First-principles data

With r2SCAN, we obtain for YGa6 (P4/nbm, tetragonal) a D(E_F) of 0.14 per eV per atom.
With r2SCAN+rVV10, we obtain for C13H16Cl2N4O4S (P-1, triclinic) a closest H–N contact distance of 1.02 Å, a closest C–H contact distance of 1.08 Å, a closest C–O contact distance of 1.21 Å, a closest C–N contact distance of 1.33 Å, a minimum C–C interatomic distance of 1.39 Å and a closest O–S contact distance of 1.44 Å.
With r2SCAN, we obtain for CaTa2O(P4O13)(P2O7) (C2/m, monoclinic) a spin-orbit-corrected cohesive energy E_coh of 5.87 eV per atom.
With r2SCAN, we obtain for Fe2Co5Pt5 (C2/m) a minimum Co–Co interatomic distance of 2.44 Å, a closest Fe–Co contact distance of 2.47 Å, a closest Co–Pt contact distance of 2.55 Å and a closest Fe–Pt contact distance of 2.60 Å.
With r2SCAN, we obtain for ScGeTaO6 (P42nm, tetragonal) a density of states effective mass for electrons of 1.6 m0, an effective DOS N_c (T = 300 K) of 4.9e+19 cm⁻³, an energy of the next conduction band above the lowest one of 1.09 eV, a hole mass of 1.9 m0, a hole DOS effective mass of 1.9 m0 and a valence-band effective DOS at room temperature of 6.7e+19 cm⁻³.
With r2SCAN, we obtain for SrAuSn2 (P21/m) an elastic tensor component C46 of 5.1 GPa.
Calculations on Ba2Cu3As4 (Ibam, orthorhombic) with r2SCAN yield a cell volume per atom of 22 A^3/atom.
With HSE06, we obtain for C22H32N2O5 (P1, triclinic) a calculated smallest valence-to-conduction band separation at the same k-point of 5.53 eV and a calculated fundamental gap including spin–orbit effects of 5.29 eV.
Calculations on CaCuMg6O8 (P4/mmm) with r2SCAN+U yield a closest Cu–O contact distance of 1.95 Å, a closest Mg–O contact distance of 2.03 Å and a closest Ca–O contact distance of 2.18 Å.
With r2SCAN, we obtain for Sr2PtAu3Ga4 (P-4m2, tetragonal) a calculated E_g of 0.0 eV.
Calculations on Y2Au3Al4Si2 (Cmmm) with r2SCAN yield an average Y Bader charge of 1.73 e, an average Au Bader charge of -3.21 e, an average Al Bader charge of 1.85 e and an average Si Bader charge of -0.62 e.
With r2SCAN+rVV10, we obtain for Y6Te2Se (C2/m, monoclinic) (remark: metallic, and in good metals electrons carry most of the heat) a ratio of bulk to shear moduli (K/G) of 1.76, a longitudinal wave velocity of 4.36 km s⁻¹, a sound velocity v_T (shear mode) of 2.48 km s⁻¹, a v_m of 2.75 km s⁻¹, a Debye temperature T_D of 270 K and an amorphous limit of the lattice thermal conductivity of 0.56 W/m·K.
With r2SCAN+rVV10, we obtain for Y8Ge3PTe4 (R-3m, rhombohedral) an average Y Bader charge of 1.74 e, an average Ge Bader charge of -2.12 e, an average P Bader charge of -1.98 e and an average Te Bader charge of -1.41 e.
Calculations on La2Th2O7 (P-4m2, tetragonal) with r2SCAN+SOC yield a valence-band spin-splitting energy of 30 meV, a valence-band spin-splitting strength α_v of 0.07 eV Å and a spin splitting Δ_CB of 0.00 meV.
With r2SCAN, we obtain for NaLi2BeF6 (C2/c, monoclinic) a closest Be–F contact distance of 1.54 Å, a closest Li–F contact distance of 1.81 Å and a closest Na–F contact distance of 2.32 Å.
Calculations on ordered Ag2Se0.5S0.5 (I41md, tetragonal) with r2SCAN+rVV10 yield an E_hull of 125 meV atom⁻¹, an energy of cohesion of 3.07 eV per atom and a ρ of 6.53 g cm⁻³. Measurements on Ag2Se0.5S0.5 (aguilarite, P21/c) find a density of 7.586 g/cm³ (specific gravity of mineral).